Computed values

monoclinic ZrTi₂GeO₈ (Cm, no. 8), point defect V_O⁰ (site 3 of 8), 36-atom cell, from the pure elements by r2SCAN -> defect formation enthalpy ΔHf 5.26 eV